Computed values

In₃PAsSb [Cm, no. 8] | PET-MAD-S 1.6 (machine-learned potential) | Debye temperature (elastic) 229.4 K
TiSnSe₄ [Imma, no. 74] | GGA-PBE | Debye temperature (elastic) 202.3 K
MgCdO₂ [P4/mmm, no. 123] | PBE+D3(BJ) | Debye temperature (elastic) 505.4 K
ZnInAl3 [P-1] | MACE-MPA-0 (machine-learned potential) | Debye temperature (elastic) 208.6 K
Pb₂TeS [P4/mmm, no. 123] | MACE-MPA-0 (machine-learned potential) | Debye temperature (elastic) 175.0 K
ZrSnSiGeO₈ [Pmmm, no. 47] | rigid-ion Morse (force field) | Debye temperature (elastic) 682.5 K
GaAl₃As₂P₂ [Pm, no. 6] | SevenNet-0 (machine-learned potential) | Debye temperature (elastic) 378.8 K
InAl₂N₃ [Cmc2₁, no. 36] | MACE-MPA-0 (machine-learned potential) | Debye temperature (elastic) 604.0 K
GeSi₃ [C2/m, no. 12] | r2SCAN meta-GGA | Debye temperature (elastic) 548.8 K
TaNbRu₂ [P4/mmm, no. 123] | GGA-PBEsol | Debye temperature (elastic) 353.0 K
MgZnSnO₄ [Pmc2₁, no. 26] | MACE-MPA-0 (machine-learned potential) | Debye temperature (elastic) 432.3 K
Ga₂PSb [I-42d, no. 122] | GGA-PBEsol | Debye temperature (elastic) 325.1 K
In2GaAlSb4 [Pmm2] | PET-OMat-S (machine-learned potential) | Debye temperature (elastic) 213.2 K
Pb₄Sn₄S₄Te₃Se [R3m, no. 160] | PET-OMat-S (machine-learned potential) | Debye temperature (elastic) 173.9 K
Ru3Cu [P-6m2] | GGA-PBE | Debye temperature (elastic) 463.1 K
CsCl-type TaMo | optB88-vdW | Debye temperature (elastic) 320.8 K
TaNbC2 [Pm] | MACE-MPA-0 (machine-learned potential) | Debye temperature (elastic) 411.3 K
In₂AlN₂P [Cm, no. 8] | SevenNet-0+D3(BJ) (machine-learned potential) | Debye temperature (elastic) 305.4 K
BiSbSn2O7 [Imma] | SevenNet-0 (machine-learned potential) | Debye temperature (elastic) 412.2 K
Sn₂PbSiGe₄ [Pm, no. 6] | GFN1-xTB (tight binding) | Debye temperature (elastic) 215.5 K
Cs₂NaAgF₆ [I4/mmm, no. 139] | PET-MAD-S 1.6 (machine-learned potential) | Debye temperature (elastic) 260.7 K
TiSiN₂O [Cc, no. 9] | MACE-MPA-0+D3(BJ) (machine-learned potential) (remark: doubtful: it relaxed to a cell whose proportions differ from the given one's by over 8%) | Debye temperature (elastic) 580.2 K
In₄SbAs₃ [P-43m, no. 215] | GGA-PBE (remark: doubtful: the k-mesh, or the interpolation on it, may be too coarse) | Debye temperature (elastic) 192.7 K
Sc₃GaIn₂N₆ [Pm, no. 6] | PET-OMat-S (machine-learned potential) | Debye temperature (elastic) 523.0 K